Compound	Space group	Theory	Result
WMo2Ni	I4/mmm	PET-OMat-S (machine-learned potential)	elastic stiffness coefficient c44 111.5 GPa; VRH Poisson's ratio 0.369; polycrystalline longitudinal sound velocity 5.190 km/s; speed of sound (shear waves, polycrystal) 2.368 km/s; elastic-constant Debye temperature TD 324.2 K
CdZn6S7	R3m	PET-OMat-S (machine-learned potential)	elastic stiffness coefficient c44 26.03 GPa; VRH Poisson's ratio 0.300; polycrystalline longitudinal sound velocity 5.095 km/s; speed of sound (shear waves, polycrystal) 2.721 km/s; elastic-constant Debye temperature TD 328.1 K
MgScCu2	P63/mmc	PET-OMat-S (machine-learned potential)	elastic stiffness coefficient c44 25.87 GPa; VRH Poisson's ratio 0.337; polycrystalline longitudinal sound velocity 4.870 km/s; speed of sound (shear waves, polycrystal) 2.416 km/s; elastic-constant Debye temperature TD 315.0 K
GaRhRuSc	F-43m	HISS	elastic stiffness coefficient c44 87.21 GPa; VRH Poisson's ratio 0.295; polycrystalline longitudinal sound velocity 5.910 km/s; speed of sound (shear waves, polycrystal) 3.187 km/s; elastic-constant Debye temperature TD 432.9 K
CIrRh2Y	P4/mmm	PBEsol	elastic stiffness coefficient c44 88.98 GPa; VRH Poisson's ratio 0.334; polycrystalline longitudinal sound velocity 5.443 km/s; speed of sound (shear waves, polycrystal) 2.717 km/s; elastic-constant Debye temperature TD 375.1 K
Al2Ga2In3P7	I-4m2	PET-MAD-S 1.6+D3(BJ) (machine-learned potential)	elastic stiffness coefficient c44 53.01 GPa; VRH Poisson's ratio 0.273; empirical-model Hv 6.090 GPa; polycrystalline longitudinal sound velocity 5.662 km/s; speed of sound (shear waves, polycrystal) 3.165 km/s; elastic-constant Debye temperature TD 373.1 K
Hf2IrNi3	R-3m	PET-OMat-S (machine-learned potential)	elastic stiffness coefficient c44 84.02 GPa; VRH Poisson's ratio 0.320; polycrystalline longitudinal sound velocity 4.732 km/s; speed of sound (shear waves, polycrystal) 2.434 km/s; elastic-constant Debye temperature TD 332.8 K
InLiPtTi	F-43m	PBEsol	elastic stiffness coefficient c44 96.12 GPa; VRH Poisson's ratio 0.296; polycrystalline longitudinal sound velocity 4.771 km/s; speed of sound (shear waves, polycrystal) 2.569 km/s; elastic-constant Debye temperature TD 342.1 K
Cd3Hg2S4Te	R3m	AM05	elastic stiffness coefficient c44 8.40 GPa; VRH Poisson's ratio 0.391; polycrystalline longitudinal sound velocity 3.400 km/s; speed of sound (shear waves, polycrystal) 1.440 km/s; elastic-constant Debye temperature TD 161.1 K
AlKO4Si	I-4	MACE-MPA-0 (machine-learned potential)	elastic stiffness coefficient c44 5.47 GPa; VRH Poisson's ratio 0.352
GeSiSn2	P-4m2	GFN1-xTB (tight binding)	elastic stiffness coefficient c44 19.20 GPa; VRH Poisson's ratio 0.389; empirical-model Hv 2.391 GPa; polycrystalline longitudinal sound velocity 4.156 km/s; speed of sound (shear waves, polycrystal) 1.775 km/s; elastic-constant Debye temperature TD 196.8 K
As2Ga6InP5	R3m	GFN1-xTB (tight binding)	elastic stiffness coefficient c44 29.28 GPa; VRH Poisson's ratio 0.282; empirical-model Hv 5.097 GPa; polycrystalline longitudinal sound velocity 5.085 km/s; speed of sound (shear waves, polycrystal) 2.803 km/s; elastic-constant Debye temperature TD 326.4 K
CaO6PbSrZr	R3	PBEsol	elastic stiffness coefficient c44 62.83 GPa; frequency of the highest optical mode at Γ in the computed cell 691.4 1/cm; ΔE_mix vs. R3 Ca2ZrPbO6 and R3 Sr2ZrPbO6 8.978 meV/atom; VRH Poisson's ratio 0.299; polycrystalline longitudinal sound velocity 5.883 km/s; speed of sound (shear waves, polycrystal) 3.152 km/s
NbTi2InB	P4/mmm	PET-OMat-S (machine-learned potential)	elastic stiffness coefficient c44 48.15 GPa; VRH Poisson's ratio 0.286; polycrystalline longitudinal sound velocity 5.998 km/s; speed of sound (shear waves, polycrystal) 3.285 km/s; elastic-constant Debye temperature TD 427.8 K
CsF6Rb2Sb	R3	PET-MAD-S 1.6 (machine-learned potential)	elastic stiffness coefficient c44 6.55 GPa; frequency of the highest optical mode at Γ in the computed cell 456.6 1/cm; ΔE_mix vs. R3 Rb3SbF6 and R3 Cs3SbF6 2.649 meV/atom; VRH Poisson's ratio 0.385; polycrystalline longitudinal sound velocity 2.784 km/s; speed of sound (shear waves, polycrystal) 1.206 km/s
Ge2Si3Sn3	P3m1	PET-OMat-S (machine-learned potential)	elastic stiffness coefficient c44 18.68 GPa; VRH Poisson's ratio 0.293; empirical-model Hv 3.674 GPa; polycrystalline longitudinal sound velocity 4.277 km/s; speed of sound (shear waves, polycrystal) 2.315 km/s; elastic-constant Debye temperature TD 257.1 K